DFT results

r²SCAN gives Al$_3$Ti$_4$Si in P4/mmm a crystal density of 4.02 g/cm^3, a formation energy ΔE$_{cp}$ relative to the most competing phases of 84 meV/atom, a cohesive energy E$_c$ of 4.75 eV atom⁻¹ and a DOS(E$_F$) of 0.67 per eV per atom.

r²SCAN predicts that CuRu in Fd$\bar{3}$m has a crystal density of 10.65 g/cm^3, a formation energy ΔE$_{cp}$ relative to the most competing phases of 256 meV/atom, a cohesive energy E$_c$ of 4.83 eV atom⁻¹ and a DOS(E$_F$) of 0.74 per eV per atom.